antipolar orthorhombic (Pbca) HfO2 with Ca on 3.12% of the cation sites, compensating vacancies on 1.56% of the O sites and uncompensated vacancies on 3.12% of the O sites, stress-free, one quasi-random Hf31CaO61 cell by HSE06 on r²SCAN+rVV10 geometries (remark: not checked against measurements) -> total energy difference with respect to the polar Pca2_1 polymorph -9.0 meV per formula unit
antipolar orthorhombic (Pbca) ZrO2 with La on 6.25% of the cation sites, Sc on 6.25% of the cation sites and compensating vacancies on 3.12% of the O sites, stress-free, one quasi-random Zr28La2Sc2O62 cell by r2SCAN (remark: not checked against measurements; a more distorted form of the stress-free polar phase is lower) -> total energy difference with respect to the polar Pca2_1 polymorph -3.2 meV per formula unit
monoclinic (P21/c) Hf0.5Zr0.5O2 with Sc on 3.12% of the cation sites and H on 1.56% of the anion sites, stress-free, one quasi-random Zr16Hf15ScO63H cell by HSE06 on r²SCAN+rVV10 geometries (remark: not checked against measurements) -> total energy difference with respect to the polar Pca2_1 polymorph -67.9 meV per formula unit
tetragonal polymorph of HfO2 (P42/nmc) with 3.12% of its cation sites taken by Ca and 6.25% by Nb, cell and ions relaxed to zero stress, single Hf29Nb2CaO64 SQS cell by PBEsol (remark: the same calculation in r2SCAN+rVV10 missed its lab check; the tetragonal cell is distorted, and is tetragonal only on average) -> total energy difference with respect to the polar Pca2_1 polymorph 47.9 meV per formula unit
HfO2, tetragonal, S.G. P42/nmc, C on 3.12% of anion sites, compensating O vacancies on 3.12% of O sites, fully relaxed Hf32C2O60 supercell by r²SCAN+rVV10 (remark: this method missed its lab check; the tetragonal cell is distorted, and is tetragonal only on average) -> total energy difference with respect to the polar Pca2_1 polymorph -15.4 meV per formula unit
tetragonal (P42/nmc) Hf0.25Zr0.75O2 with Sr on 6.25% of the cation sites and compensating vacancies on 3.12% of the O sites, stress-free, one quasi-random Zr23Hf7Sr2O62 cell by LDA (remark: the same calculation in r2SCAN+rVV10 missed its lab check; the tetragonal cell is distorted, and is tetragonal only on average; nearer to cubic than to tetragonal) -> total energy difference with respect to the polar Pca2_1 polymorph -39.2 meV per formula unit
antipolar orthorhombic (Pbca) Hf0.5Zr0.5O2 with Eu on 12.5% of the cation sites and compensating vacancies on 3.12% of the O sites, stress-free, one quasi-random Hf14Zr14Eu4O62 cell by PBEsol (remark: not checked against measurements) -> total energy difference with respect to the polar Pca2_1 polymorph 0.1 meV per formula unit
Ca,Ta co-doped antipolar orthorhombic Pbca HfO2 with 3.12% Ca and 6.25% Ta on the cation sites, cell and ions relaxed to zero stress, single Hf29Ta2CaO64 SQS cell by HSE06 on r²SCAN+rVV10 geometries (remark: not checked against measurements) -> total energy difference with respect to the polar Pca2_1 polymorph -13.3 meV per formula unit